DFT results

Crystal; Space group; Case; Functional; Result
CoIBr; No. 24; bands: r2scan; DFT-r2SCAN; "W (frontier d-orbital bandwidth) 1.91 eV; maximum hopping amplitude t_max of the frontier d bands 0.328 eV; spread of the on-site energies of the frontier d orbitals 0.85 eV"
RuErO4; No. 14; bands: r2scan; DFT-r2SCAN; "W (frontier d-orbital bandwidth) 1.95 eV; maximum hopping amplitude t_max of the frontier d bands 0.364 eV; number of dimensions spanned by the strong hopping paths 2; spread of the on-site energies of the frontier d orbitals 0.22 eV"
Zn3AgO4; No. 131; bands: r2scan; DFT-r2SCAN; "W (frontier d-orbital bandwidth) 1.00 eV; maximum hopping amplitude t_max of the frontier d bands 0.167 eV; spread of the on-site energies of the frontier d orbitals 0.00 eV"